When the neutral N self-interstitial in ZrNbCN (#156) (supercell of 36 atoms) is calculated with r²SCAN, the average DOS within approximately ±0.4 eV of the Fermi level is 0.232 states/eV per atom.
We ran r²SCAN on neutral Ti on the W site in Ti3WAl2 (#123) (supercell of 24 atoms) and found that its average DOS within approximately ±0.4 eV of the Fermi level is 0.741 states/eV per atom.